Calculated properties

Compound; Symmetry; System; Functional; Bader charge of the In atom in charge state +1 [e]
MgZn₇Se₈; F-43m, no. 216; point defect In_Mg, ordered phase of the alloy; r2SCAN; 1.17